First-principles data

* barium gallium iodide BaGa₂I₄ (C2/m, monoclinic): r2SCAN+rVV10 enthalpy of formation -0.97 eV per atom
* C12H24INaO6 (R-3): r2SCAN+rVV10 enthalpy of formation -0.39 eV per atom
* calcium magnesium germanide CaMgGe (P4/nmm, tetragonal): DFT-r2SCAN enthalpy of formation -0.64 eV per atom
* barium indium tin sulfide Ba₂InSnS₅ (Cmc2₁, orthorhombic): r2SCAN+rVV10 enthalpy of formation -1.45 eV per atom
* Cm(OH)₂F (P2₁/m, monoclinic): DFT-r2SCAN enthalpy of formation -2.51 eV per atom
* intermetallic Hf₆Fe₅Zn (Immm, orthorhombic): DFT-r2SCAN enthalpy of formation -0.13 eV per atom
* intermetallic WFePd₁₄ (P4/mmm, tetragonal): DFT-r2SCAN enthalpy of formation -0.08 eV per atom
* La₂GeP (Cmcm, orthorhombic): r2SCAN+rVV10 enthalpy of formation -1.38 eV per atom
* Cs2Sr(CO3)2 (R-3m): DFT-r2SCAN enthalpy of formation -2.13 eV per atom
* intermetallic MnAuZn₆ (P4/mmm, tetragonal): DFT-r2SCAN enthalpy of formation -0.11 eV per atom
* intermetallic LaNi₅Sn₂ (Immm, orthorhombic): DFT-r2SCAN enthalpy of formation -0.21 eV per atom
* Sc3Ti2Zn3 (Immm): DFT-r2SCAN enthalpy of formation -0.25 eV per atom